Computed values

cubic Ru₂LiSi (110) surface (space group Fm3̄m, No. 225) by r²SCAN => work function φ 3.60 eV
cubic SnIrHf (110) surface (space group F4̄3m, No. 216) by r²SCAN => work function φ 4.19 eV
orthorhombic Ni₂CaO₄ (101) surface (space group Pnma, No. 62) by r²SCAN => work function φ 5.75 eV
HfNb3C4 (space group P-3m1), (01-13) surface by GGA-PBEsol => work function φ 3.81 eV
hexagonal GaZn₃Mg₂ (213̄0) surface (space group P6₃/mmc, No. 194) by r²SCAN => work function φ 4.06 eV
tetragonal Ni₂SrP₂ (116) surface (space group I4/mmm, No. 139), no spin by r²SCAN => work function φ 3.47 eV
tetragonal Al₄PtSrSi₂ (001) surface (space group P4/mmm, No. 123) by r²SCAN => work function φ 2.44 eV
Ba3C (space group P63/mcm), (21-30) surface by r²SCAN+D3 => work function φ 2.27 eV
cubic Co₈La₃ (111) surface (space group Im3̄m, No. 229) by r²SCAN => work function φ 3.10 eV
orthorhombic CoMnP₄ (010) surface (space group P2₁2₁2, No. 18), no spin by r²SCAN => work function φ 5.29 eV
cubic SnSc₃B (110) surface (space group Pm3̄m, No. 221) by r²SCAN => work function φ 2.48 eV
orthorhombic MnCaB₄ (121) surface (space group Pbam, No. 55) by r²SCAN => work function φ 3.39 eV
orthorhombic WTa₂Dy₂EuN₆ (010) surface (space group Cmcm, No. 63) by r²SCAN => work function φ 3.22 eV
cubic Pd₆FeGd (110) surface (space group Fm3̄m, No. 225) by r²SCAN => work function φ 4.05 eV
L21 AlCu₂Sc (110) surface by GGA-PBEsol => work function φ 3.85 eV
cubic In₄Zn₁₂MgLi₁₂Ge₁₆ (100) surface (space group I4̄3m, No. 217) by r²SCAN => work function φ 3.80 eV
tetragonal Ru₂ErSi₂ (001) surface (space group I4/mmm, No. 139) by r²SCAN => work function φ 2.58 eV
orthorhombic CuZrHf (001) surface (space group Fmmm, No. 69) by r²SCAN => work function φ 4.10 eV
rhombohedral Mo₃V₂ (101̄0) surface (space group R3̄m, No. 166) by r²SCAN => work function φ 4.00 eV
monoclinic AuSbTe (111̄) surface (space group C2/m, No. 12) by r²SCAN+rVV10 => work function φ 4.67 eV
tetragonal ZnPdMg₂Ge₂ (111) surface (space group P4̄m2, No. 115) by r²SCAN => work function φ 4.35 eV
orthorhombic AlGa₂Lu (221) surface (space group Cmcm, No. 63) by r²SCAN => work function φ 4.14 eV
Ta2Nb2Re3 (space group I4/mmm), (001) surface by GGA-PBEsol => work function φ 4.27 eV
cubic AgTe (211) surface (space group Fm3̄m, No. 225) by r²SCAN+rVV10 => work function φ 5.36 eV
tetragonal ordered Mg₂.₅Zn₀.₅Ga (111) surface (space group I4/mcm, No. 140) by r²SCAN => work function φ 3.85 eV
orthorhombic Cu₂BaKSb₂ (010) surface (space group Pnnm, No. 58) by r²SCAN+rVV10 => work function φ 1.39 eV
orthorhombic AlDyB₄ (201) surface (space group Cmmm, No. 65) by r²SCAN => work function φ 4.05 eV
trigonal Sc₃Sb₂S (101̄3) surface (space group P3̄m1, No. 164) by r²SCAN+rVV10 => work function φ 3.68 eV
Li2AgAu (space group Fm-3m), (221) surface by GGA-PBEsol => work function φ 3.50 eV
tetragonal Nb₄InO₆ (001) surface (space group P4/mmm, No. 123) by r²SCAN => work function φ 3.74 eV
trigonal BiGe₂O₆ (101̄2) surface (space group P3̄1m, No. 162) by r²SCAN+rVV10 => work function φ 6.78 eV
cubic NiFe₃ (110) surface (space group Pm3̄n, No. 223) by r²SCAN => work function φ 3.94 eV